DFT results

formula & space group & system & functional & result \\
\hline
HfCu$_2$(10$\bar{1}$1) surface & P6/mmm & 15.6 Å thin film & r2SCAN meta-GGA & mean distance to the nearest neighbour 2.515 Å; distance between the film's outermost nuclei 14.35 Å; shortest distance between two atoms 2.394 Å \\
IrCo(11$\bar{2}$0) surface & P$\bar{6}$m2 & 7.9 Å thin film & r2SCAN meta-GGA & mean distance to the nearest neighbour 2.520 Å; distance between the film's outermost nuclei 6.524 Å; shortest distance between two atoms 2.482 Å \\
SrPdAl$_3$ & - & (100)-cut slab, approximately 13 Å thick, with Mg on the outermost Al sites & DFT (PBEsol) & mean distance to the nearest neighbour 2.645 Å; height between the outermost atoms 11.89 Å; distance from a replaced site to the nearest atom of the rest of the film 2.539 Å \\
MnRhCoSi(110) surface & F$\bar{4}$3m & 8.1 Å thin film & DFT (PBEsol) & mean distance to the nearest neighbour 2.414 Å; distance between the film's outermost nuclei 6.460 Å; shortest distance between two atoms 2.316 Å \\
V$_4$AuAlC$_2$(11$\bar{2}$0) surface & P$\bar{6}$m2 & 5.8 Å thin film & r2SCAN meta-GGA & mean distance to the nearest neighbour 2.128 Å; distance between the film's outermost nuclei 4.532 Å; shortest distance between two atoms 1.884 Å \\
Mn2Co3Ge & P-3m1 & (10-10) surface, 3.5 Å film & DFT (PBEsol) & mean distance to the nearest neighbour 2.322 Å; distance between the film's outermost nuclei 3.011 Å; shortest distance between two atoms 2.246 Å \\
V$_{11}$Pt(001) surface & Immm & 18.7 Å thin film & r2SCAN meta-GGA & mean distance to the nearest neighbour 2.504 Å; distance between the film's outermost nuclei 16.64 Å; shortest distance between two atoms 2.421 Å \\
Mg$_2$Pd$_4$Sn$_3$(110) surface & C2/m & 7.8 Å thin film & r2SCAN meta-GGA & mean distance to the nearest neighbour 2.668 Å; distance between the film's outermost nuclei 6.607 Å; shortest distance between two atoms 2.551 Å \\
SnGe3S2Se2 & R3m & (11-20) surface, 9.8 Å film & DFT (PBEsol) & mean distance to the nearest neighbour 2.479 Å; distance between the film's outermost nuclei 7.976 Å; shortest distance between two atoms 2.276 Å \\
BaCoAuP & P4/nmm & (100) surface, 3.8 Å film & DFT (PBEsol) & mean distance to the nearest neighbour 2.476 Å; distance between the film's outermost nuclei 2.800 Å; shortest distance between two atoms 2.051 Å \\
ZrFe$_4$Si$_2$(001) surface & P4$_2$/mnm & 9.2 Å thin film & r2SCAN meta-GGA & mean distance to the nearest neighbour 2.425 Å; distance between the film's outermost nuclei 7.853 Å; shortest distance between two atoms 2.343 Å \\
In$_5$Ga$_3$Te$_4$Se$_4$ & Cm & atomically thin sheet, thickness of 2 layers & r²SCAN+D3(BJ) & mean distance to the nearest neighbour 2.631 Å; height between the outermost atoms 9.847 Å; mean spacing of the layers 5.493 Å \\
SrSnS2 & Pmn21 & (100) surface, 8.3 Å film & DFT (PBEsol) & mean distance to the nearest neighbour 2.689 Å; distance between the film's outermost nuclei 7.644 Å; shortest distance between two atoms 2.552 Å \\
MgTiAu$_4$(010) surface & Cmmm & 8.6 Å thin film & r2SCAN meta-GGA & mean distance to the nearest neighbour 2.780 Å; shortest distance between two atoms 2.749 Å \\
PtAg$_3$(100) surface & I4/mmm & 6.1 Å thin film & r2SCAN meta-GGA & mean distance to the nearest neighbour 2.808 Å; distance between the film's outermost nuclei 4.116 Å; shortest distance between two atoms 2.792 Å \\
V$_5$Se$_2$S$_2$(001) surface & C2/m & 12.9 Å thin film & r2SCAN meta-GGA & mean distance to the nearest neighbour 2.384 Å; distance between the film's outermost nuclei 11.17 Å; shortest distance between two atoms 2.313 Å \\